Simulation summary

According to r2SCAN, MoNi4Pt4 in I4/mmm has a volume of 13.4 Å³ per atom. According to r2SCAN, ZrTi$_{2}$Au in P4$_{2}$/mmc has an electrons per atom (filled shells, Zr 4d) of 3.3, a band centre from the Fermi level (filled shells, Zr 4d) of -1.65 eV, an electrons per atom (filled shells, Ti 3d) of 2.9, a band centre from the Fermi level (filled shells, Ti 3d) of -1.08 eV, an electrons per atom (filled shells, Au 5d) of 9.4 and a band centre from the Fermi level (filled shells, Au 5d) of -5.37 eV. At the r2SCAN level, Ca$_{4}$TcN$_{5}$ in I4 shows a mean Bader charge (Ca) of 1.44 e, a mean Bader charge (Tc) of 1.97 e and a mean Bader charge (N) of -1.55 e. At the r²SCAN shifted to the HSE06 gap level, Ag2BeSnS4 in I-4 shows a refractive index at long wavelengths of 2.51, an electronic permittivity of 6.30, a refractive index at 589 nm of 2.80, a birefringence at long wavelengths of 0.034, a birefringence at 589 nm of 0.064 and an onset of direct absorption at 1 per μm of 2.18 eV.